Task: estimate the WC result for the palladium sulfide Pd₃S (space group Cmcm, no. 63).
Answer: D(E) averaged from about 0.4 eV below to about 0.4 eV above EF 0.566 states/eV per atom

Task: estimate the r2SCAN result for a Sb-for-Se substitution (site 4 of 6) in a sheet of palladium zirconium tungsten selenide PdZrWSe₆ (1 out of 18).
Answer: D(E) averaged from about 0.4 eV below to about 0.4 eV above EF 0.262 states/eV per atom